Computed values

[r2SCAN meta-GGA] rhombohedral Cu2Cr3GeS8 in R-3m, No. 166, at T = 300 K: cutoff frequency for 50% of the phonon heat transport = 46 1/cm, cutoff frequency for 90% of the phonon heat transport = 96 1/cm
[r²SCAN and r²SCAN+rVV10] trigonal Mo2Se3S in P3m1, No. 156: maximum polar-mode LO frequency ω_LO = 438 1/cm
[r²SCAN with spin–orbit coupling] orthorhombic Rb2SnAs2 in Ibam, No. 72, holes (remark: The undoped crystal's own electrons and holes change the coefficient by 10 μV/K or more up to 10¹⁸ per cm³ at 900 K, and the second set's often at heavier doping and lower temperature too. Those values hang on the gap, and on giving electrons and holes the same relaxation time. r2SCAN usually makes a gap too narrow. HSE06 gives these bands a gap of 1.59 eV): Seebeck coefficient α for a doping density of 1e+18/cm³ at 900 K = 692 μV/K, Seebeck coefficient α for a doping density of 1e+19/cm³ at 900 K = 521 μV/K, Seebeck coefficient α for a doping density of 1e+20/cm³ at 900 K = 326 μV/K, Seebeck coefficient α for a doping density of 1e+21/cm³ at 900 K = 150 μV/K
[r2SCAN meta-GGA] tetragonal HgBeSe2 in P-4m2, No. 115: ε(0) = 17.2
[r2SCAN meta-GGA] monoclinic Zn2TiF8 in C2/m, No. 12: maximum polar-mode LO frequency ω_LO = 704 1/cm
[r2SCAN meta-GGA] Be2(BO3)(OH) in Pbca: root-mean-square displacement of Be along one axis at 0 K = 0.058 Å, root-mean-square displacement of H along one axis at 0 K = 0.128 Å, root-mean-square displacement of B along one axis at 0 K = 0.051 Å, root-mean-square displacement of O along one axis at 0 K = 0.054 Å
[r²SCAN+U] monoclinic LaCrSbO6 in Cc, No. 9, at T = 600 K: lattice heat conductivity = 2.5 W m-1 K-1, isotopically pure lattice thermal conductivity = 2.5 W m-1 K-1, polycrystalline lattice thermal conductivity (100 nm grain size) = 2.1 W m-1 K-1, phonon thermal diffusivity D_ph = 0.87 mm²/s, isochoric heat capacity per unit volume = 2.86 MJ/(m³ K), heat-capacity-weighted anharmonic linewidth (% of frequency) = 4.0
[r²SCAN+U] rhombohedral Mn2FeNbO6 in R3, No. 146, at T = 300 K: cutoff frequency for 50% of the phonon heat transport = 70 1/cm, cutoff frequency for 90% of the phonon heat transport = 178 1/cm